Formula & System & Theory & Remark & C_Q(⁶⁷Zn) [MHz] \\
\hline
amorphous InGaZnO4 & Zn atom (bonded to 4 O at 1.95 to 2.10 Å), defect-free, quenched sample 2 & HSE06 on r²SCAN geometries & such values missed their lab check; a learned potential made the glass & 20.5 \\